First-principles data

r2SCAN-D4//ωB97X-D3(BJ) gives the gas-phase dissociative electron attachment e⁻ + Pt(MeCp)Me2 → Pt(MeCp)Me⁻ (rearranged) + CH3 (remark: not checked against measurements) a thermochemical threshold at 0 K of 0.94 eV.

CCSD(T)//ωB97X-D3(BJ) predicts that OsF2⁻ formation by electron attachment to gas-phase OsF3 with loss of a neutral fluorine atom (remark: not checked against measurements) has a thermochemical threshold at 0 K of 1.24 eV.

B2GP-PLYP-D3(BJ)//ωB97X-D3(BJ) predicts that the gas-phase DEA channel BCl2(NSi2H6) + e⁻ → BCl(NSi2H6)⁻ (rearranged) + Cl (remark: not checked against measurements) has a thermochemical threshold at 0 K of 2.52 eV.

B2GP-PLYP-D3(BJ)//ωB97X-D3(BJ) predicts that WClBr3⁻ formation by electron attachment to gas-phase WCl2Br3 with loss of a neutral chlorine atom (remark: not checked against measurements) has a thermochemical threshold at 0 K of 0.68 eV.

ωB97M-V//ωB97X-D3(BJ) gives the gas-phase dissociative ionization e⁻ + SiF3(OMe) → SiF3 + OCH3⁺ (rearranged) + 2 e⁻ (remark: not checked against measurements) a thermochemical threshold at 0 K of 12.56 eV.

PBE0-D3(BJ)//ωB97X-D3(BJ) predicts that the gas-phase dissociative ionization e⁻ + Co(CO)(NO)(NCMe) → Co(CO)(NO)⁺ + MeCN + 2 e⁻ (NCMe: acetonitrile) (remark: not checked against measurements) has a thermochemical threshold at 0 K of 8.59 eV.

CCSD(T)//ωB97X-D3(BJ) predicts that dissociative electron ionisation of an isolated CHBrI molecule into CHBr⁺, atomic iodine and 2 outgoing electrons (remark: not checked against measurements) has a thermochemical threshold at 0 K of 11.30 eV.

B2GP-PLYP-D3(BJ)//ωB97X-D3(BJ) gives the gas-phase dissociative ionization e⁻ + Ru(allyl)Cl(CO)3 → Ru(allyl)Cl(CO)2⁺ + CO + 2 e⁻ (remark: not checked against measurements) a thermochemical threshold at 0 K of 10.00 eV.

ωB97M-V//ωB97X-D3(BJ) gives the gas-phase dissociative electron attachment e⁻ + GeMeF3 → GeMeF2 + F⁻ (remark: not checked against measurements) a thermochemical threshold at 0 K of 2.14 eV.

B2GP-PLYP-D3(BJ)//ωB97X-D3(BJ) predicts that the gas-phase ion-pair formation e⁻ + ZnClI → ZnCl⁺ + I⁻ + e⁻ (remark: not checked against measurements) has a thermochemical threshold at 0 K of 9.23 eV.

ωB97M-V//ωB97X-D3(BJ) gives the gas-phase dissociative ionization e⁻ + ReH4 → ReH3 + H⁺ + 2 e⁻ (remark: not checked against measurements; a ground state's spin is unsure) a thermochemical threshold at 0 K of 16.29 eV.

B2GP-PLYP-D3(BJ)//ωB97X-D3(BJ) gives the gas-phase dissociative ionization e⁻ + InCl3(PMe3) → InCl2(PMe3) + Cl⁺ + 2 e⁻ (remark: not checked against measurements) a thermochemical threshold at 0 K of 16.92 eV.

PBE0-D3(BJ)//ωB97X-D3(BJ) gives the loss of H⁻ from SiH(NH2)3 on gas-phase electron attachment to leave neutral Si(NH2)3 (remark: not checked against measurements) a thermochemical threshold at 0 K of 3.24 eV.

CCSD(T)//ωB97X-D3(BJ) predicts that the gas-phase dissociative ionization e⁻ + TaBr2 → TaBr⁺ + Br + 2 e⁻ (remark: not checked against measurements; a ground state's spin is unsure) has a thermochemical threshold at 0 K of 11.82 eV.

ωB97M-V//ωB97X-D3(BJ) predicts that the gas-phase dissociative electron attachment e⁻ + MgCl(OEt) → Mg(OEt) + Cl⁻ (remark: not checked against measurements) has a thermochemical threshold at 0 K of 1.29 eV.

ωB97M-V//ωB97X-D3(BJ) gives GaH(NH2)⁻ formation by electron attachment to gas-phase GaH2(NH2) with loss of a neutral hydrogen atom (remark: not checked against measurements) a thermochemical threshold at 0 K of 2.25 eV.